DFT results

According to r²SCAN, the N–vacancy complex (N_O–V_In) in InGaZnO4 in P2/m (ordered-cation model, ground-state structure for each q) (remark: depends on the cell's size; not checked against measurements) has a P_min (q = +2, EF at VBM), lowest principal value of the elastic dipole tensor Pij (P > 0 for expansion) of -1.1 eV, an intermediate principal value of the elastic dipole tensor (positive = expansive) for charge state +2, Fermi level at the VBM of 10.7 eV and a maximum eigenvalue of the elastic dipole tensor Pij for q = +2 and EF = E_VBM (positive = expansive) of 25.1 eV.